| Formula | System | Theory | Remark | Result |
|---|---|---|---|---|
| alpha-quartz silica | Cu at an interstitial site, in the growth that favours it most, with chemical potentials relative to the elements of 0 eV for Cu | r²SCAN with HSE06 band edges | a lower state may be missing; not checked against measurements | defect formation energy at the valence band maximum (q = +1) -1.67 eV; defect formation energy at the valence band maximum (q = 0) 4.66 eV; defect formation energy at the valence band maximum (q = -1) 10.49 eV; formation energy with the Fermi level at midgap 2.22 eV |
| amorphous indium gallium zinc oxide (In:Ga:Zn = 2:1:3 in atomic ratio) with interstitial hydrogen | charge +1, as a hydroxyl whose O is bonded to Ga at 2.00 Å, Zn at 2.04 Å, In at 2.35 Å, with the next O 1.99 Å from H | r²SCAN | a learned potential made the glass; this method's wavenumbers just missed their lab check | ν_O-H (harmonic) 3576 cm-1; r(O–H) 0.974 Å; Bader charge of the hydrogen atom 0.58 e |
| gaseous W(OMe)4⁺ | doublet, cation of: tetramethoxotungsten | ωB97X-D3(BJ) | - | Hirshfeld atomic charge of W 0.92 e; q_Hirshfeld per OCH₃ ligand 0.02 e; Hirshfeld spin population on the W atom 0.77; spin population per OMe ligand (Hirshfeld) 0.06 |
| fluorite calcium fluoride | As incorporated on the F sublattice, with the pure elements as reservoirs | HSE | not checked against measurements | formation energy with the Fermi level at midgap 9.69 eV; favoured charge state with the Fermi energy at the middle of the band gap 2 e; defect formation energy at the valence band maximum (q = +4) -7.13 eV; defect formation energy at the valence band maximum (q = +3) -3.58 eV; defect formation energy at the valence band maximum (q = +2) 0.25 eV; defect formation energy at the valence band maximum (q = +1) 5.47 eV |